HSE06 with spin–orbit coupling run on magnesium zinc telluride (MgZnTe2) (#31), holes finished: thermopower S with 1e+18 carriers/cm³ at 600 K = 589 μV/K, thermopower S with 1e+19 carriers/cm³ at 600 K = 392 μV/K, thermopower S with 1e+20 carriers/cm³ at 600 K = 205 μV/K, thermopower S with 1e+21 carriers/cm³ at 600 K = 64 μV/K
HSE06 with spin–orbit coupling run on C3H12NNaO8P2 (P-1), holes (remark: The holes are so heavy that they may hop rather than move in bands, which the calculation assumes) finished: thermopower S with 1e+18 carriers/cm³ at 600 K = 726 μV/K, thermopower S with 1e+19 carriers/cm³ at 600 K = 527 μV/K, thermopower S with 1e+20 carriers/cm³ at 600 K = 327 μV/K, thermopower S with 1e+21 carriers/cm³ at 600 K = 113 μV/K
HSE06 with spin–orbit coupling run on RbTlO2 (R-3m), electrons finished: thermopower S with 1e+18 carriers/cm³ at 600 K = -432 μV/K, thermopower S with 1e+19 carriers/cm³ at 600 K = -239 μV/K, thermopower S with 1e+20 carriers/cm³ at 600 K = -85 μV/K
r2SCAN with spin–orbit coupling run on Cu2InAlSe2S2 (#5), electrons (remark: The undoped crystal's own electrons and holes change the coefficient by 10 μV/K or more up to 10¹⁸ per cm³ at 900 K, and the second set's often at heavier doping and lower temperature too. Those values hang on the gap, and on giving electrons and holes the same relaxation time. r2SCAN usually makes a gap too narrow. HSE06 gives these bands a gap of 1.71 eV) finished: thermopower S with 1e+18 carriers/cm³ at 600 K = -351 μV/K, thermopower S with 1e+19 carriers/cm³ at 600 K = -170 μV/K, thermopower S with 1e+20 carriers/cm³ at 600 K = -58 μV/K
r2SCAN with spin–orbit coupling run on CdZnSeS (#156), holes (remark: The undoped crystal's own electrons and holes change the coefficient by 10 μV/K or more up to 10¹⁸ per cm³ at 900 K, and the second set's often at heavier doping and lower temperature too. Those values hang on the gap, and on giving electrons and holes the same relaxation time. r2SCAN usually makes a gap too narrow. HSE06 gives these bands a gap of 1.53 eV) finished: thermopower S with 1e+18 carriers/cm³ at 600 K = 575 μV/K, thermopower S with 1e+19 carriers/cm³ at 600 K = 380 μV/K, thermopower S with 1e+20 carriers/cm³ at 600 K = 205 μV/K, thermopower S with 1e+21 carriers/cm³ at 600 K = 92 μV/K
r2SCAN with spin–orbit coupling run on barium yttrium gold selenide (BaYAuSe3) (#63), electrons finished: thermopower S with 1e+18 carriers/cm³ at 600 K = -606 μV/K, thermopower S with 1e+19 carriers/cm³ at 600 K = -409 μV/K, thermopower S with 1e+20 carriers/cm³ at 600 K = -219 μV/K, thermopower S with 1e+21 carriers/cm³ at 600 K = -70 μV/K
r2SCAN with spin–orbit coupling run on potassium rhenium oxide (KReO4) (#88), holes (remark: The holes are so heavy that they may hop rather than move in bands, which the calculation assumes) finished: thermopower S with 1e+18 carriers/cm³ at 600 K = 873 μV/K, thermopower S with 1e+19 carriers/cm³ at 600 K = 674 μV/K, thermopower S with 1e+20 carriers/cm³ at 600 K = 476 μV/K, thermopower S with 1e+21 carriers/cm³ at 600 K = 279 μV/K
r2SCAN with spin–orbit coupling run on Cu2InBSe4 (#82), holes (remark: The undoped crystal's own electrons and holes change the coefficient by 10 μV/K or more up to 10¹⁸ per cm³ at 900 K, and the second set's often at heavier doping and lower temperature too. Those values hang on the gap, and on giving electrons and holes the same relaxation time. r2SCAN usually makes a gap too narrow. HSE06 gives these bands a gap of 1.63 eV) finished: thermopower S with 1e+18 carriers/cm³ at 600 K = 728 μV/K, thermopower S with 1e+19 carriers/cm³ at 600 K = 531 μV/K, thermopower S with 1e+20 carriers/cm³ at 600 K = 336 μV/K, thermopower S with 1e+21 carriers/cm³ at 600 K = 162 μV/K